With hybrid DFT (HSE06), we obtain for H interstitial in an amorphous Sn-Zn mixed oxide (Sn:Zn = 2:1 by moles of metal) (averaged over sites) (remark: a learned potential made the glass; not checked against measurements; leaves out levels buried in the valence band, so may be too shallow; some of its traps are shallow in r2SCAN, and may ionise in a larger cell) an occupied Kohn-Sham defect eigenvalue with respect to the CBM at charge -1, OH group beside two trapped electrons of -0.94 eV.

With DFT (r2SCAN), we obtain for an O vacancy in amorphous In-Y oxide (In:Y = 5:1) (mean over sites) (remark: a learned potential made the glass; probably too shallow; leaves out levels buried in the valence band, so may be too shallow; some of its traps are shallow in r2SCAN, and may ionise in a larger cell) a filled Kohn-Sham defect level relative to the conduction band minimum, charge 0 of -0.49 eV.